Calculated properties

## SnInAg [Amm2]
PET-OMAD-S (machine-learned potential) results
formation energy: -0.01 eV per atom